Compound  Space group  System  Functional  ΔE$_{f}$ [eV]
Cs2Zr(BO3)2  R-3m  neutral O vacancy, O-rich  r²SCAN  6.74
MgCdO2  I-42d  neutral O vacancy, O-rich  r²SCAN  4.00
AgBiNa  P4/nmm, #129  neutral Bi vacancy (VBi), Bi-rich limit  r2SCAN+rVV10  0.90
Sc$_{4}$SiTe$_{3}$  P2/c, #13  neutral Te vacancy (VTe), Te-rich limit  r²SCAN  3.90
Sr4Cu2O7  C2/m  neutral O vacancy, O-rich  r²SCAN  0.23
orthorhombic AlLuO$_{3}$  -  neutral Lu vacancy (VLu), Lu-rich limit  r²SCAN  13.85
LaN$_{2}$Th  R$\bar{3}$m, #166  neutral N vacancy (VN), N-rich limit  r²SCAN  4.08
Pt$_{3}$Tb$_{4}$Zn  Pmm2, #25  neutral Zn vacancy (VZn), Zn-rich limit  r²SCAN  1.06
Ga$_{2}$O$_{4}$Zn  R$\bar{3}$, #148  neutral O vacancy (VO), O-rich limit  r²SCAN  4.36
O$_{13}$Sr$_{2}$Ti$_{6}$  C2/m, #12  neutral O vacancy (VO), O-rich limit  r²SCAN  5.84
In$_{3}$S$_{6}$Sc  I4$_{1}$/amd, #141  neutral In vacancy (VIn), In-rich limit  r2SCAN+rVV10  4.17
M-GdO$_{4}$Ta  -  neutral Ta vacancy (VTa), Ta-rich limit  r²SCAN  14.40
CdZn3S4  P-43m  neutral Zn vacancy, Zn-rich  r²SCAN  4.63
Bi$_{2}$La$_{5}$Rh  Pnma, #62  neutral Rh vacancy (VRh), Rh-rich limit  r2SCAN+rVV10  2.30
LuBiTe3  R3m  neutral Bi vacancy, Bi-rich  r2SCAN+rVV10  1.96
Y3HfN4  R-3m  neutral N vacancy, N-rich  r²SCAN  4.37
Ge$_{2}$Hg$_{3}$K$_{2}$Se$_{8}$  Aea2, #41  neutral Se vacancy (VSe), Se-rich limit  r2SCAN+rVV10  1.30
ordered Mg$_{0.25}$Cd$_{0.75}$Se  P$\bar{4}$3m, #215  neutral Cd vacancy (VCd), Cd-rich limit  r2SCAN+rVV10  4.01
Cd$_{2}$SeTe$_{2}$Zn  Cmc2$_{1}$, #36  neutral Se vacancy (VSe), Se-rich limit  r2SCAN+rVV10  3.08
fergusonite LaNbO$_{4}$  -  neutral La vacancy (VLa), La-rich limit  r²SCAN  14.34
Ga$_{4}$In$_{2}$O$_{9}$  P$\bar{3}$c1, #165  neutral Ga vacancy (VGa), Ga-rich limit  r²SCAN  9.33
GaSe$_{5}$Y$_{5}$  C2/m, #12  neutral Y vacancy (VY), Y-rich limit  r²SCAN  4.31
HfN$_{3}$Y$_{2}$  P$\bar{3}$m1, #164  neutral N vacancy (VN), N-rich limit  r²SCAN  4.44
Ca$_{2}$PbPt$_{2}$  C2/c, #15  neutral Pt vacancy (VPt), Pt-rich limit  r²SCAN  1.88
AsNb$_{3}$Se$_{3}$  P6$_{3}$/m, #176  neutral Se vacancy (VSe), Se-rich limit  r²SCAN  3.72
Cu2MgIn2S5  Cm  neutral Cu vacancy, Cu-rich  r²SCAN  0.36
Ge$_{2}$La$_{2}$Pd$_{5}$  P4/mmm, #123  neutral Pd vacancy (VPd), Pd-rich limit  r²SCAN  1.07
GaInO$_{4}$Zn  C2/m, #12  neutral O vacancy (VO), O-rich limit  r²SCAN  4.27
MgO$_{3}$Si  Pbca, #61  neutral O vacancy (VO), O-rich limit  r²SCAN  6.01
ordered Hf$_{0.125}$Zr$_{0.875}$N  Fm$\bar{3}$m, #225  neutral N vacancy (VN), N-rich limit  r²SCAN  3.49
Ca$_{8}$NaO$_{50}$Si$_{10}$SmTi$_{10}$  P1, #1  neutral O vacancy (VO), O-rich limit  r2SCAN+U  5.46
stannite Cu$_{2}$HgSe$_{4}$Sn  I$\bar{4}$2m, #121  neutral Cu vacancy (VCu), Cu-rich limit  r²SCAN  0.46